Simulation summary

| Crystal | Symmetry | System | Method | Remark | Result |
|---|---|---|---|---|---|
| clean (110) surface of InAs | - | etch step (*As)(*AsH)(*F)InF2 → the surface without it + InF3(g) (InF3 leaving; once the site has reacted with 3 HF), 1.57 nm² cell | rev-vdW-DF2//r2SCAN+rVV10 | not checked against measurements; it's only for a move to another site; the saddle may be that of another motion | activation energy 0.63 eV; barrier for the reverse step, starting from an intermediate 0.59 eV; overall barrier height with desorption, max(Ej − Ei) for state j after state i 2.11 eV |
| solid BiNi(thd)2(hfac)3 | - | molecular crystal, space group P-1, 2 formula units per primitive cell, an ordered model of a disordered crystal | PBE0-D4//rev-vdW-DF2 | the same calculation in rev-vdW-DF2 missed its lab check on differences between like compounds | static sublimation energy without vibrational contributions 157.5 kJ mol⁻¹; enthalpy of sublimation at 298 K, estimated as the static sublimation energy minus 2RT 152.5 kJ mol⁻¹; D4 dispersion contribution to the static sublimation energy 184.6 kJ mol⁻¹ |
| SrF2 bulk phase | Fm-3m | etch reaction SrF2(s) + 2 HCOOH(g) → Sr(HCOO)2(g) + 2 HF(g) | r2SCAN+rVV10 | - | ΔE_rxn per atom removed (overall reaction) 3.83 eV |
| bare (111)-oriented rhodium surface | - | ordered monolayer of the phosphonic acid C12H11O3P (R-PO(OH)2 → RPO3H* + ½ H2, R = biphenyl-4-yl), 4.6 molecules per nm², 2 per cell | optB88-vdW on rev-vdW-DF2 geometries | not checked against measurements; noisy by about 0.05 eV | Φ_bare 5.46 eV |
| tantalum nitride (TaN) | P-6m2 | WC-type structure, in tension along [2-1-13], other stresses relaxed | DFT-r2SCAN | - | lateral strain ε_lat normal to the plane containing the load axis and [01-10] at 1% longitudinal tensile strain -0.2 %; lateral strain ε_lat normal to the plane containing the load axis and [01-10] at 2.5% longitudinal tensile strain -0.6 %; lateral strain ε_lat normal to the plane containing the load axis and [01-10] at 5% longitudinal tensile strain -1.1 %; lateral strain ε_lat normal to the plane containing the load axis and [01-10] at 7.5% longitudinal tensile strain -1.7 %; lateral strain ε_lat normal to the plane containing the load axis and [01-10] at 10% longitudinal tensile strain -2.2 %; lateral strain ε_lat normal to the plane containing the load axis and [01-10] at 12.5% longitudinal tensile strain -2.8 % |
| O vacancy near the interface of amorphous HfO2 on monolayer WSe2 | - | 2.0 Å into the amorphous HfO2 from interface 1, at a site bonded to 3 Hf, Fermi level at the VBM of monolayer WSe2, against O2 molecules | HISS | one site in one model; not checked against measurements | formation energy for a defect charge of +1 5.17 eV; formation energy for a defect charge of 0 6.89 eV |
| amorphous Al2O3 with a surface OH density of 7.2 nm⁻² | - | C atom (in C12H33N4Zr; bonded to 3 H and C; C-C 1.52 Å; one of 3 alike) of reacted Zr(NEtMe)4 (turned into C12H33N4Zr (with H from the slab, on O)), coverage 0.45 per nm² | r2SCAN+rVV10 | one small patch, and a learned potential made the glass; the surface is metastable, as it has a lower form; other products may be lower | C-H bond distance 1.09 angstrom; height h above the top non-H atom of the adsorbate-free slab 3.3 angstrom |
| bare (111)-oriented platinum surface | - | surface Pt atom (bonded to 9 Pt, and to Hf of the adsorbate; 0.1 Å above the adsorbate-free surface's top heavy atom; one of 2 alike) beside intact adsorbed Hf(NMe2)4, coverage 0.94 per nm² | r2SCAN+rVV10 | - | minimum Pt–Pt bond length 2.75 angstrom; largest bonded Pt–Pt distance 2.84 angstrom; Pt(surface)-Hf(adsorbate) bond distance 2.80 angstrom |
| bare monoclinic ZrO2(-111) | - | etch step *ZrBr + HBr(g) → *ZrBr-Br + H (on 1 O), where Br is shared with Zr (HBr splitting its H-Br bond; once the site has reacted with 1 HBr), 1.33 nm² cell | ωB97M-V//r2SCAN+rVV10 | not checked against measurements; other bonds change too; the product isn't quite the equation's | product energy with respect to the separated reactants -1.17 eV |
| aqueous oxidation of the Si-As bond of SiF3-AsH2 (a cluster model of arsenic-doped silicon) by HO2⁻ | - | 3 further explicit waters, etchant at 1 mol/L, multistep oxidation | ωB97M-V/C-PCM//B3LYP-D4 | this method missed its lab check | complexation free energy at 25 °C (reactant complex minus separated reactants) 32.9 kJ mol⁻¹; free energy of the adduct intermediate relative to the isolated reactants at 25 °C -63.0 kJ mol⁻¹; ΔG(TS2) vs. separated reactants (As–O forming, Si–As and O–O breaking, H transfer, 25 °C) -17.2 kJ mol⁻¹; Gibbs free energy change from the separated reactants to the product complex at 25 °C -457.6 kJ mol⁻¹ |
| In-Zn-O in the amorphous phase (In:Zn at. ratio 1:2) | - | O atom (bonded to 1 In and 3 Zn; 3.55 Å from the defect) at an O vacancy holding one H (charge -1; as H on metal; the missing O was bonded to 4 Zn; nearest metals Zn at 1.8 Å, Zn at 1.8 Å, Zn at 2.0 Å, Zn at 2.1 Å and Zn at 2.9 Å) | LAK on r2SCAN geometries | such values missed their lab check; a learned potential made the glass; it may ionize in a larger cell; metals trap two of the electrons, and in HSE06 such forms are almost never as stable as charge +1 | nuclear quadrupole coupling constant C_Q of ¹⁷O -0.96 MHz |
| SnCl2(g) + CH3C(O)OH(g) → Sn(CH3C(O)O)Cl(g) + HCl(g) | - | - | ωB97X-D3(BJ) | - | length of the newly formed Sn–O bond in the first product 2.23 angstrom; Mayer's bond order for the new tin-oxygen bond in the first-listed product 0.95; Sn Hirshfeld charge (first product) 0.48 e; H-Cl distance (new bond, second product) 1.28 angstrom; MBO(H–Cl) for the new bond in the second product 0.99 |
| S segregant at the N-terminated Ru(0001)/TiN(111) coincidence interface | - | most stable site, one solute atom per 1.01 nm², matched at 16:13 surface cells, rotated by 13.9°, TiN strained by 0.3% and 0.3% | DFT-r2SCAN | an idealized interface, with no sites tried inside the TiN | closest S-Ru separation at the solute atom 2.24 angstrom; closest S-N separation at the solute atom 2.85 angstrom; net atomic charge of the S solute (Bader) -0.44 e; site volume of the S solute from Voronoi tessellation 13.4 Å^3 |
| MoO2F2(a) → MoOF2(a) + O(a) on the Mo(110) surface with a preadsorbed silicon density of 10.7 atoms/nm² | - | 1.12 nm² cell | rev-vdW-DF2 | this method missed its lab check on clean surfaces' barriers; the barrier may be too high, as the path starts above the reactants' lowest state | ETS − E(gas-phase reactant) -1.06 eV |
| α-quartz SiO2(10-10) with 7.6 vicinal silanols per nm² | - | reaction O-H* + WF6 → O-WF5* + HF (first ligand exchange), 1.31 nm² cell | transition-state theory on r2SCAN+rVV10 | this method missed its lab check on barriers | log10 of the rate constant in s⁻¹ from the adsorbed state at 300 °C 6.9; log10 of the rate constant in s⁻¹ from the adsorbed state at 400 °C 7.5 |
| monoclinic HfO2 | P21/c | S on O's site next to Sr on Hf's site, charge -1, spin 1/2, on the O site with 3 Hf at a mean 2.08 Å, about C1 symmetry, nucleus: Hf with 6 O at 2.02 to 2.21 Å and 1 S at 2.49 Å, 2.49 Å from the atom with the most spin | DD-PBE0 on HSE06 geometries | this charge is never the stable one | local spin population from Voronoi analysis 0.002 electrons |
| aluminum nitride (AlN) | - | germanium–lithium complex (Ge_Al–Li_Al), in its lowest form at each charge | DFT-r2SCAN | not checked against measurements | algebraically smallest eigenvalue of Pij, the elastic dipole tensor, in the 0 charge state (positive if the crystal expands) 1.7 eV; intermediate eigenvalue of the elastic dipole tensor in charge state 0 (positive for lattice expansion) 6.1 eV; largest eigenvalue of the defect force-dipole tensor at charge 0 (positive when the defect expands the lattice) 6.2 eV |
| hydroxylated hexagonal La2O3(0001), with 10.0 OH per nm² | - | C atom (in C8H20N2OTa; bonded to 3 H and C; one of 5 alike) of the adsorbed product of the step O-Ta(NtBu)(NEt2)2* + H2O → O-Ta(NtBu)(NEt2)(OH)* + HNEt2 (earlier: Ta(NtBu)(NEt2)3 binds at O-H and loses NEt2 as HNEt2), coverage 0.83 per nm² | r2SCAN on r2SCAN+rVV10 geometries | one of several forms of this termination; the surface is metastable, as it has a lower form; the product may have lower forms; a little less sure, as it converged slowly | Bader charge on C in the core-hole state, including the charge of the hole -1.11 e; ΔN_Bader of the adsorbate (core-hole state minus ground state, overestimates charge transfer) 0.11 |
| (110) surface of silicon with every outermost atom terminated by a single hydrogen atom | - | etch step H2O2(g) → H2O (near the surface, with no covalent bond to it) + O (on the site's own Si and its neighbour H), with the surface's Si-H (the named bond) parted (the first reaction of H2O2 near the Si-H end group's bond of (*Si)(*SiH)2SiH), 1.25 nm² cell | transition-state theory on r2SCAN+rVV10 | this method missed its lab check on barriers; another bond may react more easily | log10 of the reaction rate per free site in s⁻¹ from the gas phase at 1 Torr and 25 °C -5.9; log10 of the reaction rate per free site in s⁻¹ from the gas phase at 1 Torr and 250 °C -2.0; log10 of the reaction rate per free site in s⁻¹ from the gas phase at 1 Torr and 600 °C 0.4; log10 of the rate constant in s⁻¹ for reaction from the adsorbed state at 25 °C 0.0; log10 of the rate constant in s⁻¹ for reaction from the adsorbed state at 250 °C 5.1 |
| cubic BAs | F-43m | Si on B's site next to Si on B's site, charge 0 | DFT-r2SCAN | such values missed their lab check; one k-point can split like atoms by about 0.3 eV | initial-state shift in As 3d core-electron binding energy (ΔCEBE) from its perfect-crystal value, for a single atom 1.9 Å from the defect center -0.29 eV; ΔEB(As 3d) relative to the perfect crystal (initial state, mean of 4 atoms 2.8 Å from the defect centre) 0.02 eV; initial-state shift in As 3d core-electron binding energy (ΔCEBE) from its perfect-crystal value, for a single atom 3.5 Å from the defect center 0.11 eV; As 3d EB(defective) − EB(pristine), initial state only, single atom, 3rd highest value of 3 kinds of site at 3.6 Å from the defect centre -0.43 eV; As 3d BE shift vs. defect-free bulk in the initial-state approximation (single atom 3.6 Å from the defect centre, 2nd highest in value of 3 environments at this distance) -0.36 eV; average As 3d BE shift vs. the defect-free crystal in the initial-state approximation (2 atoms 3.6 Å from the defect centre, highest-valued of 3 groups at this distance) 0.11 eV |
| 4H-SiC(0001), with one H on each top Si atom | - | surface Si atom (bonded to 3 C, and to F of the adsorbate; 0.1 Å below the adsorbate-free surface's top heavy atom) beside reacted F2 (split into F (on Si) and HF (with H from the slab, with no bond to the surface)), coverage 1.02 per nm² | PBEsol ΔSCF on r2SCAN+rVV10 geometries | other products may be lower | binding energy Eb of the silicon 2p3/2 level with respect to the vacuum level of the surface without adsorbates (calibrated to one measured line) 106.34 eV; Si 2p3/2 BE shift from the substrate signal 0.76 eV |
| reaction Ru(cymene)(tmm)* → Ru(cyclo[C(C(CH3)2)CHCHC(CH3)CHCH])(tmm)* + H* on Ru(0001) precovered with 1.9 tmm per nm² | - | 1.59 nm² cell, cymene: p-cymene, tmm: trimethylenemethane | RPBE//rev-vdW-DF2 | the barrier may be too high, as the path starts above the reactants' lowest state; any barrier to entering the layer is left out | ETS − E(gas-phase reactant) 3.75 eV |
| reaction Al(C2H5)2(hfac)* → Al(C2H5)(hfac)* + C2H5* on Al/Cu-terminated θ-CuAl2(101) | - | hfac: hexafluoroacetylacetonate | harmonic transition-state theory on optB88-vdW//rev-vdW-DF2 | the same calculation in rev-vdW-DF2 missed its lab check on barriers; an earlier saddle may be higher; further bonds break past the saddle | log10 of the forward rate constant in s⁻¹ at 200 °C 9.1; log10 of the forward rate constant in s⁻¹ at 300 °C 9.9; log10 of the forward rate constant in s⁻¹ at 400 °C 10.4; lg(k_rev/s⁻¹) at 300 °C, site-normalised, unit coverages 5.0; base-10 logarithm of the reactive sticking coefficient at 300 °C 0.0 |
| non-crystalline GeSe | - | reaction Ge-Se + NH3 → Ge-NH2 + H-Se of one molecule with one Ge-Se bond, at one 2.4 Å bond picked as typical, with the attacked Ge bonded to 2 Se and 2 Ge, and the leaving Se to 2 Ge at an angle of 94° to the bond | transition-state theory on r2SCAN+rVV10 | not checked against measurements; a learned potential made the glass; other bonds change too; a higher saddle may lie on the way; no tunnelling or back reaction | lg A at 25 °C (prefactor A in s⁻¹, incl. ZPVE contribution) 15.3; log10 rate coefficient (s⁻¹, molecule already at the bond, 400 °C) 3.2; common logarithm of the rate per bond in s⁻¹ at sorption equilibrium with 1 bar of gas at 400 °C -7.1; lg A at 400 °C (prefactor A in s⁻¹, incl. ZPVE contribution) 14.0; log10 rate coefficient (s⁻¹, molecule already at the bond, 900 °C) 7.4; common logarithm of the rate per bond in s⁻¹ at sorption equilibrium with 1 bar of gas at 900 °C -1.5 |